r2SCAN run on diamond-cubic Ge [Fd-3m], Te on Ge's site, at the measured lattice, charge +2 (remark: such values missed their lab check; one k-point can split like atoms by about 0.3 eV) finished: Ge 2p binding-energy shift from the defect-free crystal in the initial-state approximation (average of 4 atoms 2.7 Å from the defect center) = 0.99 eV, Ge 2p binding-energy shift from the defect-free crystal in the initial-state approximation (average of 12 atoms 4.1 Å from the defect center) = 0.46 eV